First-principles data

Calculations on MgBa2S3 (space group Immm) with GLLB-SC yield a mean electron effective mass of 0.47 electron masses. Calculations on CsKTl2O2 (space group Cm) with r2SCAN+D3(BJ) yield a mean electron effective mass of 0.47 electron masses.